According to r²SCAN+SOC, Cu₁₁Al [P6̄2m, No. 189] (remark: doubtful) has an electronic density of states near the Fermi level (within about 0.4 eV) of 0.268 states/eV per atom.
According to r²SCAN, Hf at the La position (next to 3 Pt) in La₈IrPt₅ [I4̄, No. 82] (x_Hf = 12.5%) has an a of 8.950 Å, a c of 9.245 Å, an average distance from the dopant site to its 3 nearest neighbors of 2.777 Å and a ΔV_atom/V_atom of -3.067 %.
At the mTASK level, YAgCuIn (110) [F4̄3m, No. 216] (9.5 Å thick film) shows a vacuum work function of 3.21 eV.
According to rVV10, ThOHCl [R3̄m, No. 166] has a bulk elastic modulus of 51 GPa.
At the GGA-PBEsol level, Ni₂Si (101̄0) [P6̄2m, No. 189] (11.1 Å thick film) shows an electronic density of states near the Fermi level (within about 0.2 eV) of 0.576 states/eV per atom.
According to GGA-PBEsol, rutile RuO₂ has an electronic density of states near the Fermi level (within about 0.2 eV) of 0.588 states/eV per atom.
According to HSE03, a neutral Y monovacancy in Mg₃Y [Pm3̄m, No. 221] (cell size N_atoms = 32) (remark: doubtful) has an electronic density of states near the Fermi level (within about 0.4 eV) of 0.710 states/eV per atom.
According to HSE, Na₂SrO₂ (112̄0) [P3̄m1, No. 164] (5.6 Å thick film) has a theoretical E_g^dir of 2.661 eV.